Calculated properties

DFT (r2SCAN) run on InAl7N8 (Cm), Pt on Al's site, an ordered alloy, on the 2a site with 4 N neighbours at a mean 1.91 Å finished: nearest-neighbour Pt–N distance, charge state -2 = 2.07 angstrom, Δr(Pt) from the lattice site, q = -2 = 0.53 angstrom, nearest-neighbour Pt–N distance, charge state -3 = 2.10 angstrom, Δr(Pt) from the lattice site, q = -3 = 0.72 angstrom